Simulation summary

Compound & Space group & Functional & Calculated energy gap [eV] \\
\hline
NbRb$_{3}$Te$_{2}$Se$_{2}$ & Fmm2, no. 42 & r2SCAN+rVV10 & 1.66 \\